Simulation summary

Formula; Space group; Theory; Result; experiment
hexagonal Nb2PN; P63/mmc; r2SCAN; "D_calc 7.11 g/cm³; formation energy with respect to competing phases 234 meV atom⁻¹; cohesive energy E_c 6.25 eV/atom; total DOS at the Fermi energy 0.52 per eV per atom"; -
hexagonal Li2PdN; P6/mmm; r2SCAN; "D_calc 4.73 g/cm³; formation energy with respect to competing phases 155 meV atom⁻¹; cohesive energy E_c 3.26 eV/atom; total DOS at the Fermi energy 0.35 per eV per atom"; -
trigonal ZnHfN2; P3m1; PBE; "D_calc 9.17 g/cm³; cohesive energy E_c 5.45 eV/atom"; -
trigonal CaZrTaN3; P3m1; r2SCAN; "D_calc 8.07 g/cm³; formation energy with respect to competing phases 57 meV atom⁻¹; cohesive energy E_c 6.59 eV/atom; total DOS at the Fermi energy 0.18 per eV per atom"; -
tetragonal LiVP; P4/nmm; PBEsol; "D_calc 3.50 g/cm³; total DOS at the Fermi energy 0.51 per eV per atom"; -
rhombohedral ZnNiF6; R-3; r²SCAN+U; "D_calc 4.47 g/cm³; formation energy with respect to competing phases -61 meV atom⁻¹"; -
B2 PtAl; Pm-3m; r²SCAN+rVV10; "D_calc 12.89 g/cm³; formation energy with respect to competing phases 124 meV atom⁻¹; cohesive energy E_c 5.88 eV/atom; total DOS at the Fermi energy 0.31 per eV per atom"; PtAl (P213): density = 12.8 g/cm³ (X-ray)
orthorhombic La2SiO4Te; Pbcm; r2SCAN; "D_calc 6.12 g/cm³; formation energy with respect to competing phases -30 meV atom⁻¹; cohesive energy E_c 6.51 eV/atom"; -
trigonal LiMg2Ga3; P-3m1; r2SCAN; "D_calc 4.00 g/cm³; formation energy with respect to competing phases 139 meV atom⁻¹; cohesive energy E_c 2.35 eV/atom; total DOS at the Fermi energy 0.34 per eV per atom"; -
tetragonal RaBiO2Br; I41/amd; r²SCAN+rVV10; "D_calc 7.59 g/cm³; formation energy with respect to competing phases 7 meV atom⁻¹; cohesive energy E_c 4.40 eV/atom"; -
Cs3Pd2Ge2Br; Cmcm; r²SCAN+rVV10; "D_calc 4.77 g/cm³; formation energy with respect to competing phases 100 meV atom⁻¹; cohesive energy E_c 3.31 eV/atom; total DOS at the Fermi energy 0.28 per eV per atom"; -
monoclinic Ba3H2I4; P21/m; r²SCAN+rVV10; "D_calc 4.79 g/cm³; formation energy with respect to competing phases 85 meV atom⁻¹; cohesive energy E_c 3.50 eV/atom"; -
trigonal trimagnesium diphosphide (Mg3P2); P-3m1; r2SCAN; "D_calc 2.30 g/cm³; formation energy with respect to competing phases 38 meV atom⁻¹; cohesive energy E_c 3.17 eV/atom"; Mg3P2 (anti-Mn2O3 type, Ia-3): density = 2.06 g/cm³ (298 K)
SrSeO3; P21/m; r²SCAN+rVV10; "D_calc 4.76 g/cm³; formation energy with respect to competing phases -141 meV atom⁻¹; cohesive energy E_c 4.75 eV/atom"; -
rhombohedral LuAuO2; R-3m; r²SCAN+rVV10; "D_calc 10.87 g/cm³; formation energy with respect to competing phases 86 meV atom⁻¹; cohesive energy E_c 5.96 eV/atom"; -
orthorhombic CaHSeI; Pmn21; r²SCAN+rVV10; "D_calc 3.62 g/cm³; formation energy with respect to competing phases 11 meV atom⁻¹; cohesive energy E_c 3.45 eV/atom"; -